Calculated properties

Task: estimate the r2SCAN result for Pt4TiHf2Sb4 [I-42m].
Answer: distance to the next valence band 0.19 eV

Q: What does r2SCAN+rVV10 give for Au2BaSiSe4 [I222]?
A: The distance to the next valence band is 1.09 eV.

Q: What does r2SCAN give for Mo4K5O14F [C2/c]?
A: The distance to the next valence band is 0.00 eV.

Task: estimate the r2SCAN result for Cs3AgSe2O8 [P-3m1].
Answer: distance to the next valence band 0.00 eV

Q: What does r2SCAN+rVV10 give for 2H-MoSe2 [P63/mmc]?
A: The distance to the next valence band is 0.32 eV.

Task: estimate the r2SCAN+rVV10 result for C12H10CdN2O4 [I4122].
Answer: distance to the next valence band 0.08 eV

Q: What does r2SCAN give for Rh2MgO4 [Pnma]?
A: The distance to the next valence band is 0.00 eV.

Q: What does r2SCAN+rVV10 give for PHSF2 [P21/c]?
A: The distance to the next valence band is 0.00 eV.

Q: What does r2SCAN give for Li3SbSe3 [R3c]?
A: The distance to the next valence band is 0.07 eV.

Q: What does r2SCAN+rVV10 give for Hg5I2 [C2/m]?
A: The distance to the next valence band is 0.31 eV.